## InS, isolated sheet, +0.8% uniaxial strain in its plane, at right angles to a shortest lattice vector
HSE06 results
calculated direct band gap: 2.611 eV

## NbAlBa2O6 [P4/mmm]
GW (G₀W₀@PBE) results
calculated direct band gap: 2.312 eV